Computed values

When an O atom (bonded to 2 In and 1 Ga; 3.26 Å from the defect) at an O vacancy (charge +2; the missing O was bonded to 2 In and 2 Ga; nearest metals Ga at 2.2 Å, In at 2.4 Å, In at 2.5 Å, Ga at 3.0 Å and Ga at 3.3 Å) in amorphous In-Ga-Zn-O (In:Ga:Zn = 2:3:1) is calculated with DFT-r2SCAN (remark: not checked against measurements; a learned potential made the glass; without the cell's charged background, about 0.2 eV higher per unit of positive charge; with the core hole its sign may differ), the O 1s binding energy shift in the initial-state approximation, relative to the O mean in the pristine film is -0.23 eV and the O 1s BE shift (initial state only, same atom, defective minus pristine) is -0.01 eV.

When an O atom (bonded to 3 Ga; 3.32 Å from the defect) at an O vacancy (charge 0; the missing O was bonded to 3 Ga; nearest metals Ga at 1.5 Å, Ga at 1.5 Å, Ga at 2.0 Å, Ga at 3.2 Å and Zn at 3.3 Å) in amorphous gallium zinc oxide with an atomic Ga:Zn ratio of 5:1 is calculated with DFT-r2SCAN (remark: not checked against measurements; a learned potential made the glass; with the core hole its sign may differ), the O 1s binding energy shift in the initial-state approximation, relative to the O mean in the pristine film is 0.53 eV and the O 1s BE shift (initial state only, same atom, defective minus pristine) is 0.26 eV.

When an O atom (bonded to 3 Ga; 3.63 Å from the defect) at interstitial H (charge -1; as a hydroxyl; nearest metals Ga at 2.5 Å, Ga at 2.5 Å, Ga at 2.8 Å, Ga at 2.9 Å and Ga at 3.1 Å) in Ga2O3 (amorphous) is calculated with DFT-r2SCAN (remark: not checked against measurements; a learned potential made the glass; metals trap two of the electrons; without the cell's charged background, about 0.2 eV higher per unit of positive charge; with the core hole its sign may differ), the O 1s binding energy shift in the initial-state approximation, relative to the O mean in the pristine film is -0.17 eV and the O 1s BE shift (initial state only, same atom, defective minus pristine) is -0.50 eV.

We ran DFT-r2SCAN on an O atom (bonded to 2 In and 2 Zn; 3.65 Å from the defect) at an O vacancy with one H 3.7 Å away (charge -1; as H on metal; the missing O was bonded to 4 Zn; the metals nearest to the vacant site are Zn at 1.3 Å, Zn at 1.7 Å, Zn at 1.7 Å, Zn at 2.8 Å and In at 3.3 Å) in amorphous indium zinc oxide with an atomic In:Zn ratio of 1:3 (remark: not checked against measurements; a learned potential made the glass; it may ionize in a larger cell; metals trap two of the electrons, and in HSE06 such forms are almost never as stable as charge +1; includes a lasting rearrangement of the glass; without the cell's charged background, about 0.2 eV higher per unit of positive charge; with the core hole its sign may differ) and found that its O 1s binding energy shift in the initial-state approximation, relative to the O mean in the pristine film is -0.19 eV and its O 1s BE shift (initial state only, same atom, defective minus pristine) is 0.02 eV.

When an O atom (bonded to 2 In and 1 Ga; 3.37 Å from the defect) at an O vacancy with one H 2.6 Å away (charge -1; as H on metal; the missing O was bonded to 2 In and 1 Ga; the metals nearest to the vacant site are In at 1.4 Å, In at 1.9 Å, Ga at 2.2 Å, In at 3.4 Å and In at 3.4 Å) in amorphous indium gallium oxide with an atomic In:Ga ratio of 2:1 is calculated with DFT-r2SCAN (remark: not checked against measurements; a learned potential made the glass; metals trap two of the electrons, and in HSE06 such forms are almost never as stable as charge +1; without the cell's charged background, about 0.2 eV higher per unit of positive charge; with the core hole its sign may differ), the O 1s binding energy shift in the initial-state approximation, relative to the O mean in the pristine film is -0.30 eV and the O 1s BE shift (initial state only, same atom, defective minus pristine) is -0.16 eV.

We ran DFT-r2SCAN on an O atom (neighbours Zn at 2.02 Å (which has 4 O), In at 2.17 Å (5 O), In at 2.20 Å (5 O), In at 2.43 Å (6 O)) in amorphous indium zinc oxide with an atomic In:Zn ratio of 2:1 (quenched sample no. 4, free of defects) (remark: not checked against measurements; a learned potential made the glass) and found that its O 1s binding energy shift in the initial-state approximation, relative to the O mean in the pristine film is -0.21 eV.